Calculated properties

When Ca2ZnN2 (I4/mmm) is calculated with r2SCAN meta-GGA, the lowest ω_opt(Γ) (< 0 if imaginary) is 162.7 cm⁻¹, the average ε_∞ is 5.732 and the direction-averaged n(0) is 2.394.

We ran SevenNet-l3i5 (machine-learned potential) on Zr3Ti3In2C2 (P4mm) and found that its lowest ω_opt(Γ) (< 0 if imaginary) is 90.49 cm⁻¹.

When PbSi2C3 (P3m1) is calculated with GGA-PBEsol, the lowest ω_opt(Γ) (< 0 if imaginary) is 103.8 cm⁻¹.

We ran GGA-PBEsol on CaAgAs (P63/mmc) and found that its lowest ω_opt(Γ) (< 0 if imaginary) is -45.07 cm⁻¹.